Calculated properties

Compound  Space group  Case  Method  Result
Mg5ZnS2Te4  P3m1, #156  +2.4% biaxial strain in the (0001) plane  HSE06 hybrid DFT  calculated E_g (direct) 2.546 eV; energy difference ΔE with respect to the unstrained lattice 8.183 meV atom⁻¹; mean biaxial stress (tension positive) 1.828 GPa
Mg2Hf2AsP3  Pm, #6  -  HSE06 hybrid DFT  calculated electronic band gap 0.0 eV
AgNaSn2Br6  R3  -  HSE06 hybrid DFT  calculated E_g (direct) 3.539 eV
Sn2PbTe3  P6_322, #182  -  PET-OMat-S (machine-learned potential)  volume per atom 34 Å³/atom